{"formula": "amorphous InGaZnO₄ with an areal OH density of 6.9 groups/nm²", "case": "reaction O-Zr(NMe2)3* + H2O → O-Zr(NMe2)2(OH)* + HNMe2 (co-reactant's ligand exchange; following O-H* + Zr(NMe2)4 → O-Zr(NMe2)3* + HNMe2; the grafted Zr is bonded to one O and one OH of the surface), in-plane supercell area 1.16 nm²", "xc": "transition-state theory on RPBE//r2SCAN+rVV10", "remark": "r2SCAN+rVV10 missed its lab check on barriers; a higher saddle may lie on the way; a lower path may exist; one patch of a glass that a learned potential made", "log10(k/s⁻¹) from the adsorbed state at 400 °C": 7.8}
{"formula": "Si(100)-(2×1) with coadsorbed OH and H (one pair per dimer, all OH along one edge of the dimer row)", "case": "band of the antisymmetric deformation of CH3 bonded to N (mixed with the antisymmetric deformation of CH3 bonded to C; the lower in wavenumber of 2 such; 3 modes per cell) at the reacting site after the step O-H* + Hf(NEtMe)4 → O-Hf(NEtMe)3* + HNEtMe, 1.2 nm² per periodic cell", "xc": "r2SCAN+rVV10", "remark": "not checked against measurements; this method's intensities are noisy on Si and Ge, and weak ones by twofold or more; the product may have lower forms", "IR intensity per cell with the field normal to the surface [km/mol]": 4.7}
{"formula": "ceria (ceric oxide)", "case": "germanium atom occupying a cerium lattice site", "xc": "DD-RSH-CAM", "remark": "this charge state isn't settled", "closest germanium–oxygen distance, charge state 0 [angstrom]": 1.80, "germanium displacement from the lattice site in the 0 charge state [angstrom]": 0.00, "closest germanium–oxygen distance, charge state -2 [angstrom]": 2.14, "germanium displacement from the lattice site in the -2 charge state [angstrom]": 0.44}
{"formula": "a-SiO₂ slab with 4.1 surface OH per nm²", "case": "reaction [C4H12NSi]* + Mo(cht)(CO)3 → [C4H12NSi]Mo(cht)(CO)2* + CO (Mo(cht)(CO)3 = tricarbonyl(cycloheptatriene)molybdenum) at a full inhibitor layer of bis(dimethylamino)dimethylsilane (bound by SiMe2(NMe2)2 + H* → SiC4H12N* + C2H7N; 2.1 per nm²), less one molecule per cell,, 1.45 nm² supercell, gas pressure 10 Pa", "xc": "transition-state theory on optB88-vdW//r2SCAN+rVV10", "remark": "not checked against measurements; a lower path may exist; from a constrained structure, not a true saddle; one patch of a glass that a learned potential made; the constraint may raise the top; the reference layer relaxed to a lower form; the slab has a lower form; with estimated vibrations", "log10 of the rate constant from the adsorbed state in s⁻¹ at 250 °C": -7.0}